First-principles data

Task: estimate the r²SCAN on HSE06 geometries result for an interstitial H atom paired with Ca substituting for Al (Hᵢ–Ca_Al) in Al1 N1 (charge +1, spin 1/2, about C1 symmetry, nucleus: N with 4 Al at 1.86 to 1.90 Å, 2.8 Å from the atom with the most spin).
Answer: ¹⁴N NQCC -0.12 MHz and integrated spin magnetization in the atom's Voronoi volume 0.065 electrons